m-hafnium oxide, nearest-neighbor In_Hf–Cu_i pair, charge +1, spin 1/2, about C1 symmetry, nucleus: Hf with 7 O at 2.04 to 2.25 Å, 3.78 Å from the atom with the most spin
functional: r2SCAN on HSE06 geometries
remark: hardly checked against measurements for such a metal; the isotropic part lacks core polarization
isotropic hyperfine coupling constant of ¹⁷⁷Hf: 2.69 MHz
axial part (A∥ − A_iso)/2 of the ¹⁷⁷Hf hyperfine tensor: 0.81 MHz